Calculated properties

Formula & Symmetry & Method & Enthalpy of formation [eV per atom] \\
\hline
Cs2KSnSb2 & Ibam & r2SCAN+rVV10 & -0.52 \\
La$_2$Ag$_3$ZnAl$_4$ & P$\bar{4}$m2 & r2SCAN meta-GGA & -0.40 \\
Lu$_2$Co(SO$_4$)$_2$(TeO$_3$)$_2$ & P$\bar{1}$ & r2SCAN+U & -2.12 \\
LaTa$_6$Sn$_6$ & P6/mmm & r2SCAN meta-GGA & -0.23 \\
Fe$_7$Si & I4/mmm & r2SCAN meta-GGA & -0.12 \\
BaZrPt & P4/nmm & r2SCAN meta-GGA & -0.75 \\
Ca$_2$YPt & P4mm & r2SCAN meta-GGA & -0.60 \\
Bi2MnTiO6 & Pm & r2SCAN+U & -2.07 \\